Simulation summary

We ran r2SCAN+rVV10 on Cs3Bi2 (C2/c) and found that its wavelength (dip in reflectance) is 740 nm and its reflectance (dip in reflectance) is 18 %. We ran r2SCAN+rVV10 on zirconium trichloride (P63/mcm) and found that its wavelength (dip in reflectance) is 450 nm and its reflectance (dip in reflectance) is 8 %. We ran r2SCAN+rVV10 on Y3P2Te (P63/mmc) and found that its wavelength (dip in reflectance) is 650 nm and its reflectance (dip in reflectance) is 24 %. We ran r2SCAN meta-GGA on SrZn3Al4 (P4/mmm) and found that its wavelength (dip in reflectance) is 720 nm and its reflectance (dip in reflectance) is 48 %. When HfZrIrPd (F-43m) is calculated with r2SCAN meta-GGA, the wavelength (dip in reflectance) is 440 nm and the reflectance (dip in reflectance) is 26 %. When SrGa (Cmcm) is calculated with r2SCAN meta-GGA, the wavelength (dip in reflectance) is 410 nm and the reflectance (dip in reflectance) is 34 %. We ran r2SCAN+rVV10 on SrCaY2Te4 (P2/m) and found that its wavelength (dip in reflectance) is 680 nm and its reflectance (dip in reflectance) is 10 %. We ran r2SCAN meta-GGA on La2Mg3Zn2 (C2/m) and found that its wavelength (dip in reflectance) is 740 nm and its reflectance (dip in reflectance) is 62 %. When IrCuGaAl (Cmme) is calculated with r2SCAN meta-GGA, the wavelength (dip in reflectance) is 480 nm and the reflectance (dip in reflectance) is 48 %. We ran r2SCAN meta-GGA on LiScPtIn (F-43m) and found that its wavelength (dip in reflectance) is 490 nm and its reflectance (dip in reflectance) is 43 %. When MgNi2Zn (P4/mmm) is calculated with r2SCAN meta-GGA, the wavelength (dip in reflectance) is 420 nm and the reflectance (dip in reflectance) is 35 %. We ran r2SCAN+rVV10 on La4IrTeSe2 (P2/m) and found that its wavelength (dip in reflectance) is 620 nm and its reflectance (dip in reflectance) is 22 %.